r²SCAN+rVV10 predicts that tetragonal HfZrGe₂SbTe in No. 129 has a ρ of 8.51 g/cm3, a formation energy with respect to competing phases of -5 meV/atom, an E_coh per atom of 5.09 eV atom⁻¹ and a D(E_F) of 0.22 per eV per atom.
r²SCAN+rVV10 predicts that tetragonal Cu₂IBr in No. 122 has a ρ of 5.68 g/cm3, a formation energy with respect to competing phases of 44 meV/atom and an E_coh per atom of 3.01 eV atom⁻¹.
r²SCAN predicts that trigonal HfHgB in No. 164 has a ρ of 13.80 g/cm3, a formation energy with respect to competing phases of 0 meV/atom, an E_coh per atom of 4.92 eV atom⁻¹ and a D(E_F) of 0.19 per eV per atom.
r²SCAN gives orthorhombic Ti₂Cu₂GeSi in No. 31 a ρ of 6.41 g/cm3, a formation energy with respect to competing phases of 11 meV/atom, an E_coh per atom of 4.80 eV atom⁻¹ and a D(E_F) of 0.57 per eV per atom.